DFT results

With GAM, we obtain for GdCo9Si2 (space group I41/amd) (remark: doubtful: it includes the strain energy of another functional's geometry) a ΔH_f of -0.28 eV per atom.